At the DD-PBE0 level, hydrogen interstitial (H_i) in a-In-Ga-Zn-O with In:Ga:Zn = 2:3:1 (remark: a learned potential made the glass; not checked against measurements; leaves out levels buried in the valence band; some of its traps are shallow in r2SCAN, and may ionise in a larger cell) shows a standard deviation over sites of the filled Kohn-Sham defect level (charge -1, as a hydroxyl beside two trapped electrons) of 0.61 eV.
According to r2SCAN, an O atom (bonded to 2 In and 2 Zn; 3.33 Å from the defect) at an O vacancy (charge 0; the missing O was bonded to 3 In and 1 Zn; nearest metals Zn at 1.7 Å, In at 1.8 Å, In at 2.2 Å, In at 2.6 Å and Zn at 3.5 Å) in amorphous In-Ga-Zn oxide (In:Ga:Zn = 2:1:1) (remark: not checked against measurements; a learned potential made the glass; with the core hole its sign may differ) has an initial-state O 1s binding-energy shift (relative to its element's mean in the defect-free film) of -0.04 eV and an initial-state O 1s binding-energy shift (relative to the same atom without the defect) of 0.12 eV.
According to r2SCAN, an O atom (bonded to 3 Ga; 3.73 Å from the defect) at an O vacancy holding two H (charge 0; as two H on metals; the missing O was bonded to 3 In and 1 Zn; nearest metals Zn at 2.1 Å, In at 2.2 Å, In at 2.3 Å, In at 2.5 Å and Zn at 3.1 Å) in In-Ga-Zn oxide (amorphous, 4:2:3 metal atomic ratio) (remark: not checked against measurements; a learned potential made the glass; with the core hole its sign may differ) has an initial-state O 1s binding-energy shift (relative to its element's mean in the defect-free film) of 0.20 eV and an initial-state O 1s binding-energy shift (relative to the same atom without the defect) of -0.14 eV.
According to ωB97M-V//ωB97X-D3(BJ), the gas-phase ion-pair formation e⁻ + Cp → C5H4⁺ (SMILES [C]1C=CC=C1) + H⁻ + e⁻ (parent molecule: cyclopentadienyl radical) (remark: not checked against measurements) has a thermochemical threshold energy at 0 K of 12.65 eV.
According to HSE06 on r2SCAN geometries, an O atom (bonded to 2 In and 2 Zn; 3.20 Å from the defect) at an O vacancy holding one H (charge -1; as H on metal; the missing O was bonded to 3 In and 1 Zn; nearest metals In at 1.7 Å, In at 2.3 Å, In at 2.5 Å, In at 2.5 Å and Zn at 3.5 Å) in amorphous indium-zinc oxide (1:1 In:Zn) (remark: such values missed their lab check; a learned potential made the glass; it may ionize in a larger cell; metals trap two of the electrons, and in HSE06 such forms are almost never as stable as charge +1; the sign means little, as η is near 1) has a quadrupole coupling C_Q of ¹⁷O of -1.93 MHz.
According to LC-ωPBE-D3(BJ)/SMD//B3LYP-D4, water-induced Si-C bond scission in the Si(OH)$_{3}$-CH$_{2}$SiH$_{3}$ cluster model of SiC or SiCO in aqueous solution (no further explicit waters, etchant at 1 mol/L, direct path with no adduct) (remark: this method missed its lab check) has a Gibbs energy barrier at 25 °C (largest rise from the reactants or any minimum reached first) of 205.7 kJ/mol and a log10 of the Eyring rate per bond in s⁻¹ (25 °C, in pure water) of -23.3.
At the r2SCAN + T-matrix and Boltzmann transport level, niobium on the carbon site in 4H-silicon carbide (4H polytype, C k site, charge state +1, Nb relaxed off-site, free-carrier scattering neglected, defect concentration 1×10²⁰ cm⁻³) (remark: this method missed its lab check on dopants that give free carriers) shows a mean phonon-defect scattering rate from the mass change alone (2 THz) of 0.72 ns⁻¹, a mean phonon-defect scattering rate from the mass change alone (3 THz) of 5.0 ns⁻¹, a mean phonon-defect scattering rate from the mass change alone (4 THz) of 28 ns⁻¹, a mean phonon-defect scattering rate from the mass change alone (6 THz) of 360 ns⁻¹, a mean phonon-defect scattering rate from the mass change alone (8 THz) of 96 ns⁻¹ and a mean phonon-defect scattering rate from the mass change alone (12 THz) of 71 ns⁻¹.
According to transition-state theory on rev-vdW-DF2//r2SCAN+rVV10, the reaction Ru(tmm)(CO)3 → Ru(tmm)(CO)2* + CO* (Ru(tmm)(CO)3 = tricarbonyl(trimethylenemethane)ruthenium) at a full inhibitor layer of hexanethiol (bound by HexSH → C6H13S* + ½ H2; 5.7 per nm²) on clean ruthenium (0001) surface (1.57 nm² periodic slab, gas held at 10 Pa) (remark: not checked against measurements; a higher saddle may lie on the way; a spectator ligand has slipped on or left its metal; the inhibitors move aside, over an unknown barrier; with estimated vibrations) has a Arrhenius activation energy of the reaction from the adsorbed state (250 °C) of 2.61 eV, a log10 of the rate constant of the reaction from the adsorbed state in s⁻¹ (250 °C) of -12.7, a log10 of the reverse rate constant in s⁻¹ (250 °C) of 5.1 and a log10 of the forward rate per site in s⁻¹, ignoring the reverse reaction (250 °C) of -24.8.
According to r2SCAN+rVV10, the etch step *ReBr2 + *Br → ReBr3(g) (the Re is an adatom, and takes Br from the terrace) on Re(0001) bearing 3.8 terrace Br per nm² (1.05 nm² surface cell) (remark: not checked against measurements; other bonds change too) has an activation barrier of 0.97 eV and a reverse barrier (from the adsorbed products) of 0.07 eV.
At the RPBE level, an interstitial C atom at the TiN(111)/Al$_{3}$Sc(111) coincidence interface with Ti termination on the TiN side (Γ = 1/0.87 atoms/nm², 1:4 interface supercell, twisted by 0°, TiN lattice strained -3.4% and -3.4%) (remark: the same calculation in r2SCAN missed its lab check; an idealized interface, with no sites tried inside the TiN; the conductor would break within itself first) shows a Rice-Wang change in the work of separation per solute atom (negative if embrittling) (solute on the Al3Sc fracture surface) of 0.06 eV.
At the r2SCAN-D4//ωB97X-D3(BJ) level, the gas-phase dissociative electron attachment e⁻ + GaH2Et → GaH2⁻ + C2H5 (remark: not checked against measurements) shows a thermochemical threshold energy at 0 K of 1.64 eV.
According to r2SCAN-D4//ωB97X-D3(BJ), IrF₆ + AlCl₃ → IrClF₅ + AlCl₂F (gas-phase ligand exchange) (remark: not checked against measurements; strong spin-orbit coupling is left out) has a reaction enthalpy at 298 K of -57.5 kJ/mol.
At the r2SCAN on r2SCAN+rVV10 geometries level, Nb-doped 2H-WS$_{2}$ (P63/mmc) with 4.17% of W sites substituted (7.7×10²⁰ cm⁻³) (bulk layered compound, periodic impurities in the neutral charge state, lattice vectors from r2SCAN+rVV10 before doping, SOC off) (remark: not checked against measurements) shows a Fermi level below the valence band edge (undoped host with as many holes in rigid bands) of 0.424 eV and a density of states at the Fermi level (undoped host with as many holes in rigid bands) of 3.1e+21 per eV per cm³.
At the B2GP-PLYP-D3(BJ)//ωB97X-D3(BJ) level, the gas-phase dissociation GaMe(NH2)2 → GaMe(NH2) + NH2 (remark: not checked against measurements) shows a bond dissociation energy at 0 K of 3.87 eV.
At the PBEsol on r2SCAN geometries level, an extra Zn atom in densified amorphous SiO$_{2}$ (net charge 0, mean of per-cell minimum-energy sites) (remark: not checked against measurements; the glass is a bond-switching model) shows a solution energy (against bulk Zn) of 1.66 eV and a solution energy (against a free Zn atom) of 0.08 eV.
According to r2SCAN+rVV10, an F atom (bonded to Mo, and to Si of the surface; one of 2 alike) of intact adsorbed MoF6 on pristine NiSi(010) in the Pnma setting with b as the smallest lattice parameter (coverage 0.89 × 10¹⁴ cm⁻²) (remark: the thin slab distorts; the surface is metastable, as it has a lower form; partly dissociated, with a bond stretched by over 18%; at best metastable, as a reacted form is lower) has a bond length F-Mo of 2.24 Å, a bond length F-Si (to the surface) of 1.67 Å and a height above the adsorbate-free surface's top heavy atom of 1.6 Å.
According to optB88-vdW//rev-vdW-DF2, the surface reaction HN(CH$_{3}$)$_{2}$_ads → N(CH$_{3}$)$_{2}$_ads + H_ads on single-crystal Mo(321) (remark: the same calculation in rev-vdW-DF2 missed its lab check) has an activation barrier from the adsorbed reactant of 0.68 eV and an energy of the transition state relative to the gas-phase reactant of -0.80 eV.
At the LAK ΔSCF on r2SCAN geometries level, a Zn atom (with a share of the trapped electrons; neighbours O at 1.99, 2.00 and 2.08 Å; nearest metal Ga at 2.39 Å; 1.59 Å from the defect) at an O vacancy (charge 0; the missing O was bonded to 1 Ga and 2 Zn; nearest metals Ga at 1.4 Å, Zn at 1.6 Å, Zn at 2.2 Å, Ga at 3.1 Å and Ga at 3.5 Å) in amorphous gallium-zinc oxide (1:1 Ga:Zn) (remark: not checked against measurements; a learned potential made the glass) shows a core-level Zn 2p binding-energy shift (relative to its element's mean in the defect-free film) of -0.27 eV.
According to HSE06+rVV10 on r2SCAN+rVV10 geometries, single Re atom on freestanding pristine monolayer 1H-MoSe$_{2}$ (remark: not checked against measurements) has a barrier to pass through the sheet from its deepest site of 1.79 eV.
According to r2SCAN, an O atom (bonded to 1 Ga and 3 Zn; 3.89 Å from the defect) at an O vacancy holding two H (charge +2; as one H on metal and a hydroxyl; the missing O was bonded to 2 In and 2 Ga; nearest metals Ga at 1.8 Å, In at 2.0 Å, Ga at 2.4 Å, In at 2.6 Å and In at 3.7 Å) in non-crystalline InGaZnO$_{4}$ formed by cooling at 270 kelvin per picosecond (remark: such values missed their lab check; a learned potential made the glass) has a quadrupole coupling C_Q of ¹⁷O of 2.63 MHz and a field-gradient asymmetry η of 0.75.
According to LDA, brookite TiO2 with 4 Al for Ti and 2 O vacancies in 16 formula units (most stable of the configurations tested, unstressed) (remark: the same calculation in r2SCAN+rVV10 missed its lab check; these methods wrongly put other TiO2 phases below rutile; the brookite cell's phonons weren't tested) has an energy relative to the rutile phase of 5.4 meV per formula unit.
At the rev-vdW-DF2 level, OSiO(ads) → SiO(ads) + O(ads) on Al-terminated γ-TiAl(110) (remark: this method missed its lab check) shows an activation barrier from the adsorbed reactant of 0.33 eV.
According to r2SCAN+rVV10, Si$_{2}$H$_{6}$ on clean α-Al$_{2}$O$_{3}$(0001) (adsorbed as the whole molecule, 0.73 per square nanometre) (remark: at best metastable, as a reacted form is lower in r2SCAN+rVV10) has a vacuum level shift on adsorption of -0.45 eV.
According to RPBE//r2SCAN+rVV10, the reaction H(surface) + 1/2 I2(g) → I(surface) + 1/2 H2(g) on mixed H/I-terminated Ge(111), made from the one-H-per-top-Ge-atom surface by replacing 2.4 H per nm² with I (1.25 nm² surface cell) (remark: r2SCAN+rVV10 missed its lab check on metals) has a mean reaction energy (from zero up to this coverage) of -0.81 eV.